Computed values

LDA run on rhombohedral ordered CdSe₀.₅Te₀.₅ (R3m, #160), in the Hg₂SeTe lattice finished: compression modulus = 46 GPa
MACE-MPA-0+D3(BJ) (machine-learned potential) run on AgCoO2 (R-3m) (remark: doubtful: the cell is unstable against strain in DFT) finished: stiffness matrix element C11 = 253.6 GPa, stiffness matrix element C12 = 99.86 GPa, stiffness matrix element C13 = 101.5 GPa, stiffness matrix element C33 = 200.5 GPa, stiffness matrix element C44 = -21.83 GPa